Computed values

Crystal & Case & Method & Remark & min E$_{seg}$ vs. substitutional solute in bulk NiSi (E$_{seg}$ < 0: segregation favored) [eV] \\
\hline
P substitution for Si at the (101) TB in MnP-type NiSi & A = 1.01 nm² per solute & r2SCAN meta-GGA & not checked against measurements & -0.20 \\